Calculated properties

* trigonal TiMo3S4Te4 (P3m1), [11-20] axis strained uniaxially by +0.5%: r2SCAN+D3(BJ) (remark: without LO-TO splitting) top zone-centre optical mode 431 cm^-1
* cubic ScNi5 (F-43m), under biaxial strain of +1.6% in the (111) plane: HSE06 hybrid DFT (remark: without LO-TO splitting) top zone-centre optical mode 386 cm^-1
* Cs2Na2TiTe4 (C222): MACE-MPA-0 (machine-learned potential) heat of formation -1.0 eV per atom
* orthorhombic Mn2Co3Al (Cmmm), under biaxial strain of +0.75% in the (100) plane: r2SCAN+rVV10 near-Fermi-level density of states (DOS, window half-width ≈ 0.2 eV) 0.430 states/eV per atom, spin polarisation of the electronic states near the Fermi level 57.12 %, largest local magnetic moment (spin contribution) 3.006 μB, strain energy 1.810 meV per atom, direction-averaged in-plane stress σip (positive for tension) 3.240 GPa
* tetragonal TaAu (P4/nmm): TM near-Fermi-level density of states (DOS, window half-width ≈ 0.2 eV) 1.007 states/eV per atom, mean Fermi speed 2.897 10⁵ m/s
* Mg2CuAlSe4 (I-42m): r2SCAN meta-GGA lowest optical phonon frequency at Γ (imaginary shown as negative) 67.88 cm^-1
* Ba2Al7Si (P-4m2): PET-OMat-S (machine-learned potential) heat of formation -0.2 eV per atom
* orthorhombic BaSeI (Immm): DFT (PBEsol) (remark: without LO-TO splitting) top zone-centre optical mode 280 cm^-1
* LuInSe2 (R3m), +1% biaxial strain in the (0001) plane: DFT (PBEsol) (remark: without LO-TO splitting) top zone-centre optical mode 162 cm^-1
* monoclinic ordered K0.5Rb0.5TlO (Cm), under biaxial strain of -2.4% in the (010) plane: HSE06 hybrid DFT theoretical band gap 1.9 eV
* MoSi2-type Ti2Pd (I4/mmm), [100] axis strained uniaxially by -2.25%: DFT-LDA near-Fermi-level density of states (DOS, window half-width ≈ 0.2 eV) 0.655 states/eV per atom, mean Fermi speed 3.956 10⁵ m/s, strain energy 4.271 meV per atom, uniaxial tensile stress (negative in compression) -3.610 GPa
* hexagonal SrCuAs (P63/mmc): TM heat of formation -0.8 eV per atom
* tetragonal CaCu2SiS4 (I-42m): HISS theoretical band gap 3.5 eV
* tetragonal Y2NiZn (P4/mmm): r2SCAN meta-GGA (remark: without LO-TO splitting) top zone-centre optical mode 176 cm^-1
* monoclinic NbV3O10 (Pm): MACE-MPA-0+D3(BJ) (machine-learned potential) θD from elastic constants 448.2 K
* cubic Mg6SnS8 (Fm-3m): TM CBM effective mass 0.33 m_0
* Ge4SSeTe2 (R-3m): DFT-LDA lowest optical phonon frequency at Γ (imaginary shown as negative) -110.1 cm^-1
* chalcopyrite CdSnAs2: PET-OMAD-S (machine-learned potential) volume 28 Å^3/atom
* rhombohedral Ta2Mo3Ni (R-3m): HSE06 hybrid DFT heat of formation 0.0 eV per atom
* monoclinic ScInNb2S8 (P2): DFT (PBEsol) volume 21 Å^3/atom
* orthorhombic NbNi2 (Immm), under biaxial strain of +2.4% in the (001) plane: LDA+SOC near-Fermi-level density of states (DOS, window half-width ≈ 0.2 eV) 0.745 states/eV per atom, mean Fermi speed 3.497 10⁵ m/s
* tetragonal W2SO5 (P4mm), under biaxial strain of +1% in the (110) plane: MACE-MPA-0 (machine-learned potential) (remark: doubtful: it relaxed to a cell whose proportions differ from the given one's by over 8%) lowest optical phonon frequency at Γ (imaginary shown as negative) -42.14 cm^-1
* rhombohedral ordered Ga0.5In0.5Bi (R3m): SevenNet-l3i5 (machine-learned potential) (remark: without LO-TO splitting) top zone-centre optical mode 143 cm^-1
* orthorhombic Ca2Co4B4ON (Cmmm): TASK near-Fermi-level density of states (DOS, window half-width ≈ 0.4 eV) 0.467 states/eV per atom